1. gas-phase dissociation WO2Me⁺ → WO2⁺ + CH3: ωB97M-V//ωB97X-D3(BJ) (remark: not checked against measurements) energy change on dissociation at 0 K 3.53 eV